compound & system & functional & spin-squared expectation value ⟨S²⟩ at 3.25 Å & spin-squared expectation value ⟨S²⟩ at 3.5 Å \\
\hline
an isolated pair of neutral Mn and Rb atoms & lowest electronic state found, spin-unrestricted & scalar-relativistic r²SCAN & 12.03 & 12.03 \\